DFT results

formula & symmetry & system & theory & remark & result & measured \\
\hline
KTaO3 & Pm-3m & +1.2% shear strain between [110] and [001] & r2SCAN & without LO-TO splitting & highest optical phonon frequency at Γ 536 cm⁻¹ & unstrained KTaO3 (cubic perovskite, Pm-3m): highest zone-centre phonon 838 cm⁻¹ (295 K, infrared reflectance) \\
NOClF₄ & I4cm, tetragonal & - & LDA & - & average volume per atom 12.3 Å^3/atom & - \\
LiLaTe₂ & P3m1, trigonal & - & TM & doubtful: the cell isn't fully relaxed & E_f -1.37 eV per atom & - \\
IrRh₂Al₃ & P4/mmm, tetragonal & - & MS-PBEl & - & average volume per atom 13.3 Å^3/atom & - \\
IrNiCuAl & F4̄3m, cubic & - & HSE06 & - & mean density of states in a window of roughly ±0.2 eV centred on EF 0.313 states/eV per atom; mean Fermi velocity ⟨vF⟩ 6.434 10⁵ m/s; Voigt–Reuss–Hill shear modulus 74.53 GPa; modulus of elasticity (Hill average) 199.9 GPa; second-order elastic constant C11 256.3 GPa; second-order elastic constant C12 186.1 GPa & - \\
Pd₄Ni & I4/mmm, tetragonal & +1% [110] uniaxial strain & PBEsol+DMFT & - & calculated VBM–CBM gap 0.00 eV & - \\
ordered Ga₀.₅Al₁.₅NP & P3m1, trigonal & - & MACE-MPA-0 (machine-learned potential) & - & minimum optical phonon frequency ω_min at the Γ point (imaginary modes negative) 82.38 cm⁻¹ & - \\
CoAg₅ & Cmmm, orthorhombic & - & r²SCAN+rVV10 & not the ground state & average volume per atom 16.2 Å^3/atom & - \\
Be3Cd5S8 & R3m & - & r2SCAN & doubtful & c-axis lattice thermal conductivity at 300 K 2.502 W/mK & - \\
PbZnS₂ & Pmn2₁, orthorhombic & - & r2SCAN & - & calculated VBM–CBM gap 1.84 eV & - \\
Na₃TaSe₃S & Cm, monoclinic & - & HISS & - & calculated VBM–CBM gap 3.53 eV & - \\
Sc₂AlSi₂ & P4/mbm, tetragonal & - & r2SCAN & - & lattice parameter a 6.578 Å; unit-cell parameter c 4.005 Å; theoretical density 3.316 g/cc; average nearest-neighbor distance 2.546 Å & - \\
Ca₂Al₃Ge & P6̄m2, hexagonal & - & PBEsol & - & mean density of states in a window of roughly ±0.2 eV centred on EF 0.545 states/eV per atom; free-carrier plasma energy averaged over all directions 4.096 eV; Drude ħω_p (ab-plane component) 4.625 eV; ωp ∥ c 2.747 eV; ρ0λ averaged over transport directions 16.08 10⁻¹⁶ Ω m²; bulk resistivity × MFP, basal plane 13.09 10⁻¹⁶ Ω m² & - \\
GaAlB2P4 & Amm2 & -1% biaxial strain in the (001) plane & r2SCAN & - & minimum optical phonon frequency ω_min at the Γ point (imaginary modes negative) 111.4 cm⁻¹ & - \\
TiPdCoGa & F4̄3m, cubic & - & r2SCAN & - & average volume per atom 13.9 Å^3/atom & - \\
ordered PtTe₀.₅S₀.₅Se & C2/m, monoclinic & - & r²SCAN+D3(BJ) & - & theoretical density 8.864 g/cc; average nearest-neighbor distance 2.487 Å; lattice parameter a 10.95 Å; b lattice parameter 7.464 Å; unit-cell parameter c 8.428 Å; β angle of the conventional unit cell 129.7 degrees & - \\